Computed values

1. tetragonal Mn2Cu3Ni3 (P4mm, no. 99), lattice parameters set to Mn2Pt3Ni3 values: PBEsol (remark: doubtful) near-Fermi-level density of states (DOS, window half-width ≈ 0.2 eV) 0.359 states/eV per atom, spin polarization around the Fermi energy 20.10 %
2. cubic LiZnAuSn (F-43m, no. 216), lattice parameters set to LiScAuSn values: r2SCAN+SOC near-Fermi-level density of states (DOS, window half-width ≈ 0.2 eV) 0.242 states/eV per atom, average Fermi velocity 10.32 10⁵ m/s
3. orthorhombic In2B2P3As (Pmm2, no. 25): WC near-Fermi-level density of states (DOS, window half-width ≈ 0.2 eV) 0.068 states/eV per atom
4. tetragonal InAgF2Cl2 (P4mm, no. 99), pressure: 2 GPa: r2SCAN near-Fermi-level density of states (DOS, window half-width ≈ 0.2 eV) 0.187 states/eV per atom
5. rhombohedral TiFeO3 (R3c, no. 161), (0001) in-plane biaxial strain of +0.75%: PBEsol (remark: doubtful) near-Fermi-level density of states (DOS, window half-width ≈ 0.2 eV) 0.424 states/eV per atom, spin polarization around the Fermi energy -99.98 %
6. MoAl3 (I4/mmm): PBE near-Fermi-level density of states (DOS, window half-width ≈ 0.2 eV) 0.746 states/eV per atom, average Fermi velocity 3.178 10⁵ m/s
7. tetragonal Sr2TiNbO6 (P4/mmm, no. 123): PBE near-Fermi-level density of states (DOS, window half-width ≈ 0.2 eV) 0.205 states/eV per atom
8. cubic TaW3 (Pm-3n, no. 223), (110) in-plane biaxial strain of -2%: r2SCAN near-Fermi-level density of states (DOS, window half-width ≈ 0.2 eV) 0.622 states/eV per atom
9. fcc copper: PBE near-Fermi-level density of states (DOS, window half-width ≈ 0.2 eV) 0.304 states/eV per atom, average Fermi velocity 10.91 10⁵ m/s, unscreened plasma energy averaged over polarisation directions 8.929 eV, ⟨ρλ⟩ (orientational average) 6.769 10⁻¹⁶ Ω m²; vs measured: plasma energy 9.3 eV (bulk, Drude parameter)
10. 4H-gold: PBEsol near-Fermi-level density of states (DOS, window half-width ≈ 0.2 eV) 0.295 states/eV per atom
11. Ni2AsBi (P-6m2), +0.75% biaxial strain in the (0001) plane: PBEsol near-Fermi-level density of states (DOS, window half-width ≈ 0.2 eV) 0.627 states/eV per atom, average Fermi velocity 5.463 10⁵ m/s, elastic strain energy 0.666 meV atom⁻¹, mean biaxial stress (tension positive) 0.783 GPa
12. tetragonal FeCo2Ni (P4/mmm, no. 123), lattice parameters set to FePt2Ni values: r2SCAN near-Fermi-level density of states (DOS, window half-width ≈ 0.2 eV) 0.766 states/eV per atom, spin polarization around the Fermi energy -70.12 %, largest local spin magnetic moment μ_spin 3.226 Bohr magnetons
13. monoclinic Nb4AlN5 (C2/m, no. 12): optB88-vdW near-Fermi-level density of states (DOS, window half-width ≈ 0.2 eV) 0.320 states/eV per atom
14. tetragonal HfCoNiSi2 (I-4m2, no. 119): LDA near-Fermi-level density of states (DOS, window half-width ≈ 0.2 eV) 0.759 states/eV per atom
15. trigonal Co3Cu (P-3m1, no. 164), (11-20) in-plane biaxial strain of -0.75%: PBEsol near-Fermi-level density of states (DOS, window half-width ≈ 0.2 eV) 0.767 states/eV per atom, spin polarization around the Fermi energy -56.42 %, largest local spin magnetic moment μ_spin 1.559 Bohr magnetons, elastic strain energy 1.546 meV atom⁻¹, mean biaxial stress (tension positive) -3.030 GPa
16. tetragonal SrZrPd4Ga4 (P4mm, no. 99): PBEsol near-Fermi-level density of states (DOS, window half-width ≈ 0.2 eV) 0.583 states/eV per atom
17. CaAgScN2 (R3m): PBEsol near-Fermi-level density of states (DOS, window half-width ≈ 0.2 eV) 0.546 states/eV per atom
18. hexagonal Ni4MgGa (P-6m2, no. 187), pressure: 10 GPa: PBEsol near-Fermi-level density of states (DOS, window half-width ≈ 0.2 eV) 0.688 states/eV per atom
19. CuPt-type Ga2AsSb: RPBE (remark: doubtful) near-Fermi-level density of states (DOS, window half-width ≈ 0.2 eV) 0.032 states/eV per atom
20. trigonal CrMoN2 (P-3m1, no. 164): revPBE near-Fermi-level density of states (DOS, window half-width ≈ 0.2 eV) 0.693 states/eV per atom, average Fermi velocity 4.309 10⁵ m/s
21. orthorhombic CeAu4Si2 (Cmmm, no. 65): PBE (remark: doubtful) near-Fermi-level density of states (DOS, window half-width ≈ 0.2 eV) 1.241 states/eV per atom, spin polarization around the Fermi energy 67.20 %
22. monoclinic Ni3In2Sb2 (Cm, no. 8), under biaxial strain of +3% in the (010) plane, other dimensions fixed: r2SCAN near-Fermi-level density of states (DOS, window half-width ≈ 0.2 eV) 0.461 states/eV per atom
23. Co3PtSi4 (R3), +2% uniaxial strain along [0001]: PBE near-Fermi-level density of states (DOS, window half-width ≈ 0.2 eV) 0.441 states/eV per atom, elastic strain energy 3.345 meV atom⁻¹, uniaxial stress (tension positive) 4.604 GPa
24. delta-titanium nitride, under biaxial strain of +1.5% in the (001) plane, other dimensions fixed: AM05 near-Fermi-level density of states (DOS, window half-width ≈ 0.2 eV) 0.419 states/eV per atom, average Fermi velocity 7.126 10⁵ m/s, elastic strain energy 9.676 meV atom⁻¹, mean biaxial stress (tension positive) 10.69 GPa